Calculated properties

At the LDA level, the (001) surface of TlCl [Fm-3m] (9.5 Å film) shows an electron affinity of 3.2 eV.
According to vdW-DF-cx, the Co$_{2}$NiCu$_{2}$ (110) surface [I4mm] (3.5 Å thin film) has a total magnetic moment per atom of 0.8 μ_B/atom.
At the r2SCAN level, the Ni$_{4}$S (001) surface [P$\bar{4}$2$_{1}$c] (10.0 Å thin film) shows a surface energy σ of 2.0 J m-2.
According to HSE06, the Ba$_{2}$NH (11$\bar{2}$0) surface [P$\bar{3}$m1] (7.7 Å thin film) has a computed energy band gap of 1.0 eV.
At the BEEF-vdW level, the Ti$_{5}$VRh$_{6}$ (001) surface [Immm] (12.1 Å thin film) shows an electron work function of 4.4 eV.
At the r2SCAN level, the TiRhP (10$\bar{1}$0) surface [P$\bar{6}$2m] (5.4 Å thin film) (remark: doubtful: it includes the strain energy of another functional's geometry) shows a surface energy σ of 2.4 J m-2.
According to PBEsol, TaNb$_{2}$Ge$_{2}$ [P4/mbm] has a V/N of 16 Å3/atom.
At the HSE06 level, a slab cut parallel to the (100) plane of SrS$_{3}$ (~13 Å thick) shows a computed energy band gap of 2.3 eV.
According to r2SCAN, Pb substituting for Al in Nb3Mo3PtAl [R3] (1 in 4) has an electronic DOS in a window of about ±0.4 eV centered on the Fermi energy of 0.987 states/eV per atom.
At the r2SCAN level, the Y$_{2}$CuGa (110) surface [P4/mmm] (7.3 Å thin film) shows an electronic DOS in a window of about ±0.2 eV centered on the Fermi energy of 0.677 states/eV per atom.
According to rVV10, Sn4GeSSe9 [Cm] has an arithmetic mean of the Voigt and Reuss shear moduli of 15.27 GPa, a Hill-averaged Young's modulus of 39.94 GPa and a ν$_{H}$ of 0.308.
According to PBEsol, the Ca$_{Cr}$ defect in C11b Cr$_{2}$Al (site fraction 1/18) has an electronic DOS in a window of about ±0.4 eV centered on the Fermi energy of 0.793 states/eV per atom.
According to vdW-DF3-opt2, the (110) surface of MgRhCoSi [F-43m] (6.2 Å film) (remark: doubtful: it includes the strain energy of another functional's geometry) has a surface energy σ of 1.6 J m-2.
According to HSE06+D3(BJ), HfSn4S9Se [Cm] (remark: doubtful: it includes the strain energy of another functional's geometry) has a formation energy per atom of -0.8 eV per atom.
At the PET-OMat-S (machine-learned potential) level, CuInS2 [Pna21] shows an arithmetic mean of the Voigt and Reuss shear moduli of 24.75 GPa, a Hill-averaged Young's modulus of 65.78 GPa, a ν$_{H}$ of 0.329, a longitudinal wave velocity of the polycrystalline aggregate of 4.578 km s⁻¹, a polycrystalline shear wave velocity of 2.311 km s⁻¹ and a θ$_{D}$ from elastic constants of 276.5 K. When CuInS2 (I-42d) is measured, the Debye temperature is 264 K (bulk).
According to HSE06, the (110) surface of Ni4AgAl5 [P4/mmm] (8.1 Å film) (remark: doubtful: it includes the strain energy of another functional's geometry) has a surface energy σ of 1.6 J m-2.
According to LDA, a neutral Ar interstitial in Ba3CaTe4 [P2/c] (32-atom cell, from the pure elements) (remark: doubtful: it includes the strain energy of another functional's geometry) has a defect formation energy of 1.4 eV.
At the PBEsol level, Ag substituting for Al (site 2 of 2) in CaAl2O4 [P21/m] (1 in 8) shows a computed widest DOS gap near the Fermi level E$_{F}$ of 3.033 eV and a computed HOMO-LUMO gap of 0.678 eV.
At the r²SCAN+SOC level, the (11-20) surface of RhPtCu2 [R3m] (8.0 Å film) shows an electron work function of 4.7 eV.
According to MS-B86bl, the Au$_{Ag}$ defect in LuAgSn [P$\bar{6}$2m] (16.7% Au substitution) has an electronic DOS in a window of about ±0.4 eV centered on the Fermi energy of 0.185 states/eV per atom.
At the HSEsol level, the BaSrCdAs$_{2}$ (100) surface [Cmc2$_{1}$] (4.5 Å thin film) shows a computed energy band gap of 1.4 eV.
According to r²SCAN+rVV10, Ir substituting for Co in Hf4CoBi2 [C2/c] (1 in 4) (remark: doubtful: it includes the strain energy of another functional's geometry) has a substitution energy of -1.4 eV.
At the r2SCAN level, the neutral La$_{i}$ defect in La$_{3}$Ag$_{3}$In [P$\bar{1}$] (28-atom host supercell) shows an electronic DOS in a window of about ±0.4 eV centered on the Fermi energy of 0.898 states/eV per atom.
At the PBEsol level, the Rb$_{3}$AuI$_{2}$ (100) surface [I4/mmm] (5.1 Å thin film) shows an electron affinity of 1.8 eV.